First-principles data

Calculations on PbLa$_2$S$_4$ [I$\bar{4}$2d] (-2.4% (110) biaxial strain) with PBEsol yield an out-of-plane strain normal to (110) of 2.823 %.

Calculations on Cd$_2$MgSSe$_2$ [Imm2] (-2.4% (001) biaxial strain) with HSE03 yield a theoretical bandgap of 1.90 eV.